Calculated properties

compound  theory  result
NV⁻ colour centre with a pair of back-position Ge atoms in diamond strained by (−2, −2, −1)%  Ours   (PBE, 216 sites)  zero-field splitting D 2389 MHz; dipolar coupling b of ¹³C at C1 24.5 MHz
NV⁻ in 3C-SiC  Ours   (PBE, 216 sites)  zero-field splitting D 969.7 MHz; contact coupling a of ¹³C at C1 53.0 MHz; dipolar coupling b of ¹³C at C1 21.7 MHz
OV⁰ defect with cap-site Ge and back-site C in cubic SiC strained by (−0.1%, −1.5%, +2%)  PBE spin-spin tensor  zero-field splitting D 2180 MHz; rhombic splitting E 476 MHz